DFT results

tetragonal Al2CO (I-42d), +1% uniaxial strain along [100] / r2SCAN / E_strained − E_unstrained: 0.340 meV atom⁻¹ / axial stress under uniaxial loading (tensile positive): 1.052 GPa